Computed values

The (110) surface plane of Pd-Ni compound PdNi4 in I4/m (12.0 Å film) was studied in HSE03, where its density of states within about 0.2 eV of the Fermi level equals 0.276 states/eV per atom, its spin polarisation near the Fermi level equals -16.37 % and its largest spin moment on one atom equals 1.034 μB. Within LDA, the (11-20) surface plane of Hf3ZrCN2 in R3m (6.4 Å film) is found to have a density of states within about 0.2 eV of the Fermi level of 0.617 states/eV per atom. Within PBEsol, the (100) surface plane of strontium magnesium zinc germanide SrMgZnGe2 in I-4m2 (10.9 Å film) is found to have a density of states within about 0.2 eV of the Fermi level of 0.410 states/eV per atom. The (100) surface plane of iron boride Fe5B2 in Cmmm (7.2 Å film) was studied in SOGGA, where its density of states within about 0.2 eV of the Fermi level equals 0.851 states/eV per atom, its spin polarisation near the Fermi level equals -43.12 % and its largest spin moment on one atom equals 2.919 μB. A film with its surfaces parallel to the (001) planes of V-Pd compound VPd (about 12 Å thick, with Ag for the outermost Pd) was studied in PBEsol (remark: doubtful), where its density of states within about 0.2 eV of the Fermi level equals 1.194 states/eV per atom. Within HSE06, the (010) surface of Ag7Cu3 in Amm2 (6.0 Å film) (remark: doubtful) is found to have a density of states within about 0.2 eV of the Fermi level of 0.284 states/eV per atom. Within r2SCAN, the (110) surface plane of Ti-Co-Cu compound Ti5Co4Cu in P4/mmm (8.3 Å film) (remark: doubtful) is found to have a density of states within about 0.2 eV of the Fermi level of 0.648 states/eV per atom, a spin polarisation near the Fermi level of 17.93 % and a largest spin moment on one atom of 1.442 μB. the Hf-Pd compound Hf3Pd5 in P4/mmm was studied in r2SCAN, where its density of states within about 0.2 eV of the Fermi level equals 0.468 states/eV per atom. Within HISS, the (110) surface plane of Ta-Ag compound Ta3Ag2 in I4/mmm (7.1 Å film) is found to have a density of states within about 0.2 eV of the Fermi level of 0.483 states/eV per atom. LaGeI in P-3m1 was studied in SCAN+rVV10, where its density of states within about 0.2 eV of the Fermi level equals 0.312 states/eV per atom. The (010) surface of AgGa4Al3 in C2/m (5.8 Å film) was studied in HSE12s, where its density of states within about 0.2 eV of the Fermi level equals 0.317 states/eV per atom. Within vdW-DF, the (11-20) surface of LaIrAl2 in R3m (4.4 Å film) is found to have a density of states within about 0.2 eV of the Fermi level of 0.782 states/eV per atom. Within r2SCAN, the (110) surface of Sr4Mg3Al in P4/mmm (8.6 Å film) (remark: doubtful) is found to have a density of states within about 0.2 eV of the Fermi level of 1.024 states/eV per atom. Within PBEsol, a film with its surfaces parallel to the (110) planes of Mg-Y-Ag compound MgY2Ag (about 10 Å thick, with Cd for the outermost Ag) is found to have a density of states within about 0.2 eV of the Fermi level of 1.231 states/eV per atom. the barium scandium phosphide BaScP in P4/nmm was studied in HSE06, where its density of states within about 0.2 eV of the Fermi level equals 0.518 states/eV per atom. Within r2SCAN+D3(BJ)+SOC, the (10-10) surface of HgBi2 in P-3m1 (15.6 Å film) is found to have a density of states within about 0.2 eV of the Fermi level of 0.417 states/eV per atom. Within BEEF-vdW, a (110) film of MgAg2Cu (about 11 Å thick) is found to have a density of states within about 0.2 eV of the Fermi level of 0.324 states/eV per atom. The (100) surface of BaAu2GaGe in P4/nmm (9.2 Å film) was studied in vdW-DF3-opt2, where its density of states within about 0.2 eV of the Fermi level equals 0.585 states/eV per atom. Within HISS, the (10-10) surface plane of Ti-Co-Ga compound Ti2CoGa3 in P6_3/mmc (4.3 Å film) is found to have a density of states within about 0.2 eV of the Fermi level of 0.382 states/eV per atom, a spin polarisation near the Fermi level of 11.51 % and a largest spin moment on one atom of 1.793 μB. A film with its surfaces parallel to the (110) planes of Sc-Pd-Zn compound Sc3Pd2Zn (about 9 Å thick, with Au for the outermost Pd) was studied in HSE06, where its density of states within about 0.2 eV of the Fermi level equals 0.632 states/eV per atom. Within LDA, the (100) surface plane of CuGe2P3 in Imm2 (7.6 Å film) is found to have a density of states within about 0.2 eV of the Fermi level of 0.218 states/eV per atom. The (010) surface plane of Ta2NbAsP2 in Amm2 (5.0 Å film) was studied in HSE06, where its density of states within about 0.2 eV of the Fermi level equals 0.374 states/eV per atom. The (010) surface plane of tungsten indium oxide WInO4 in Cmmm (10.5 Å film) was studied in PBEsol, where its density of states within about 0.2 eV of the Fermi level equals 0.567 states/eV per atom. Within PBEsol, the (001) surface plane of Ca-Ir-Cu compound Ca4IrCu in C2/c (10.6 Å film) is found to have a density of states within about 0.2 eV of the Fermi level of 0.666 states/eV per atom.